Calculated properties

Crystal	Space group	Functional	Result
Pd2Co	I4_1/amd	G0W0 from PBEsol	τe at 2 eV (G₀W₀, PBEsol starting point) 3.0 fs; PBEsol+G₀W₀ inelastic mean free path (IMFP) of 2 eV electrons 3.3 nm; PBEsol+G₀W₀ inelastic mean free path (IMFP) of 5 eV electrons 1.8 nm; quasihole lifetime at 2 eV from one-shot GW on top of PBEsol 2.2 fs; hole inelastic mean free path at 2 eV (G0W0 on top of PBEsol) 0.5 nm; PBEsol-based G₀W₀ electron inelastic mean free path ratio (majority over minority spin) at 2 eV 6.2
Ni8Co4Fe	C2/m	r²SCAN	shear modulus 92 GPa; tensile modulus 241 GPa
ZnSrGe2	Cmcm	isotropic Eliashberg theory in r²SCAN	Tc from the isotropic Eliashberg equations using r2SCAN with any SOC correction applied 1.8 K
ZnLa2O4	Cmce	HSE06	computed minimum direct band gap 3.53 eV; computed band gap in the presence of spin-orbit coupling 3.53 eV; density 6.89 g/cc; E_hull (compound itself excluded from the hull) 91 meV per atom